Formula & Symmetry & Case & Theory & Remark & Result & measured \\
\hline
amorphous In-Ga-Zn oxide (In:Ga:Zn = 2:2:1) & - & In atom (bonded to 5 O; to 6 O without the defect; 3.43 Å from the defect) at interstitial H (charge -1; as H on metal; nearest metals In at 1.9 Å, In at 2.0 Å, In at 2.8 Å, In at 3.1 Å and In at 3.4 Å) & r²SCAN & not checked against measurements; a learned potential made the glass; usually not the lowest form at this charge; without the cell's charged background, about 0.2 eV higher per unit of positive charge; with the core hole its sign may differ & initial-state In 1s binding-energy shift (relative to its element's mean in the defect-free film) 0.23 eV; initial-state In 1s binding-energy shift (relative to the same atom without the defect) 0.00 eV & - \\
SiO$_2$/relaxed Si$_{0.25}$Ge$_{0.75}$(001) & - & Si atom (bonded to 2 O at 1.63 to 1.64 Å, 1 Ge at 2.32 Å and 1 Si at 2.34 Å; 0.8 Å into the Si0.25Ge0.75 from the interface) in a stack & HSE06 & one small model of the interface; the alloy is an ordered stand-in & intrinsic-atomic-orbital (IAO) charge of Si (ground state) 1.06 e & - \\
polar orthorhombic (Pca21) ZrO2 with Al on 12.5% of the cation sites, Si on 6.25% of the cation sites and compensating vacancies on 3.12% of the O sites & - & stress-free, one quasi-random Zr26Al4Si2O62 cell & r2SCAN+rVV10 & the polar phase is strongly distorted & effective coordination number of Al 5.2; mean bond length of Al 1.924 Å; effective coordination number of Zr 6.1; mean bond length of Zr 2.116 Å; effective coordination number of Si 4.0; mean bond length of Si 1.662 Å & - \\
O-covered Ir(111) (0.25 ML, fcc sites, 2×2) & - & surface Ir atom (bonded to 9 Ir, and to Cl of the adsorbate; 1.2 Å below the adsorbate-free surface's top heavy atom) beside reacted HCl (split into Cl (on Ir) and H (on Ir)), 0.98 nm⁻² coverage & r2SCAN on r2SCAN+rVV10 geometries & other products may be lower & Bader charge of Ir (ground state) 0.14 e; Bader charge of Ir (with the core hole, counting its charge) -0.04 e & - \\
Si-terminated fluorite CoSi2(111) / C11b WSi2(110) junction & - & listed bottom to top, 4:3 surface-cell match, strain ≤ 2.3%, close-packed rows parallel & r²SCAN & an idealized interface & net Bader charge per area of the lower CoSi2 -0.7 e/nm²; net Bader charge per area of the upper WSi2 0.7 e/nm² & - \\
InH(OH$_2$) + H⁻ channel of DEA to gaseous InH$_2$(OH$_2$) & - & - & CCSD(T)//ωB97X-D3(BJ) & not checked against measurements & thermochemical threshold energy at 0 K 0.74 eV & - \\
low-density a-SiO$_2$ & - & one HF molecule & PBE0-D3(BJ) on r2SCAN+rVV10 geometries & not checked against measurements; the glass is a bond-switching model; in some cells one of the path's saddles is unconfirmed, so the barrier may be too low, or a lower path may be missing & barrier to permeation (highest point of the easiest path through the glass, relative to the free gas, median over 5 cells) -0.17 eV; barrier to diffusion (highest point of the easiest path through the glass, relative to the lowest site, median over 5 cells) 0.24 eV & - \\
Al-terminated CsCl-type NiAl(111) with one adsorbed H atom per cell & - & 128 Å² surface cell & r²SCAN & - & mean Al-H bond length between added atoms and the substrate 1.85 Å; mean Ni-H bond length between added atoms and the substrate 1.57 Å & - \\
substitutional N at the O site in amorphous InGaZnO$_4$ & - & charge -1, as a nitride ion, with N bonded to Ga at 1.85 Å, Zn at 1.97 Å, In at 2.09 Å, Zn at 2.12 Å & r²SCAN & a learned potential made the glass & highest harmonic wavenumber of the defect's atoms, with the host held 736 cm-1; Bader charge of that N -1.56 e & - \\
the gas-phase reaction VOCl3 + HF → VOFCl2 + HCl & - & - & ωB97M-V//PBE0-D3(BJ) & not checked against measurements; the barrier from the reactants' complex may be much higher & activation enthalpy at 298 K (one step, from separated reactants) 45.5 kJ/mol; Gibbs energy of activation at 298 K and 1 bar (one step, from separated reactants) 86 kJ/mol; Gibbs energy of activation at 500 K and 1 bar (one step, from separated reactants) 114 kJ/mol; Gibbs energy of activation at 700 K and 1 bar (one step, from separated reactants) 142 kJ/mol & - \\
CHC* + O* -> C2* + OH* on Cu (111) & - & - & harmonic transition-state theory on r2SCAN+rVV10//rev-vdW-DF2 & the same calculation in rev-vdW-DF2 missed its lab check on barriers & log10 of the forward rate constant in s⁻¹ (200 °C, per site at unit coverages) 4.0; log10 of the forward rate constant in s⁻¹ (300 °C, per site at unit coverages) 5.6; log10 of the forward rate constant in s⁻¹ (400 °C, per site at unit coverages) 6.8; log10 of the backward rate constant in s⁻¹ (300 °C, per site at unit coverages) 4.8 & - \\
the gas-phase dissociation Ru(dmbd)(CO)2⁺ → Ru(dmbd)(CO) + CO⁺ & - & dmbd: 2,3-dimethylbutadiene & ωB97M-V//ωB97X-D3(BJ) & not checked against measurements & dissociation energy at 0 K 9.25 eV & - \\
amorphous Ga-Zn oxide (Ga:Zn = 5:1) & - & Ga atom (bonded to 4 O; 3.52 Å from the defect) at interstitial H (charge +1; as a hydroxyl; nearest metals Ga at 2.3 Å, Ga at 2.4 Å, Zn at 2.4 Å, Ga at 2.7 Å and Ga at 2.8 Å) & HSE06 on r2SCAN geometries & such values missed their lab check; a learned potential made the glass & quadrupole coupling C_Q of ⁷¹Ga 15.3 MHz & - \\
gaseous CaMe2⁻ & - & doublet, anion of: dimethylcalcium & ωB97X-D3(BJ) & - & Hirshfeld charge on the Ca atom 0.06 e; Hirshfeld charge on each methyl ligand -0.53 e; Hirshfeld spin population on the Ca atom 0.91; Hirshfeld spin population on each methyl ligand 0.04 & - \\
monoclinic ZrO$_2$ & - & H–N defect pair ($\mathrm{H_{i}}$–$\mathrm{N_{O}}$), charge state +2, at the O site coordinated by 3 Zr at 2.05–2.16 Å & r²SCAN & - & Bader charge of O (mean over 2 atoms 3.0 Å from the defect's centre) -1.30 e; Bader charge of O (one atom 3.1 Å from the defect's centre) -1.33 e; Bader charge of Zr (one atom 3.2 Å from the defect's centre) 2.66 e; Bader charge of O (one atom 3.2 Å from the defect's centre) -1.30 e; Bader charge of Zr (one atom 3.3 Å from the defect's centre) 2.66 e; Bader charge of Zr (one atom 3.6 Å from the defect's centre) 2.66 e & - \\
diamond cubic Si & Fd$\bar{3}$m & Ti substitutional, most stable configuration of each charge state & HSE06 & - & transition level above valence band (0/-1) 0.94 eV; pressure coefficient of the transition level's height above the valence band (0/-1) 5 meV/GPa; pressure coefficient of the transition level's depth below the conduction band (0/-1) -23 meV/GPa & Si (Fd-3m): defect level above the valence band = 0.26 eV (for Ti, acceptor) \\